DFT results

Within B3LYP-D4/C-PCM with no outer waters, the [Si(C2H2O3)(OH)3]⁻ anion in water (trigonal bipyramidal, singlet, ligand bound by 1 alcohol O and 1 carboxyl O; ligand, in any protonation state: glycolate) is found to have a bond length from Si to the ligand's alcohol O of 1.686 Å, a bond length from Si to the ligand's carboxyl O of 1.993 Å, a shortest bond length from Si to hydroxide of 1.669 Å and a longest bond length from Si to hydroxide of 1.700 Å.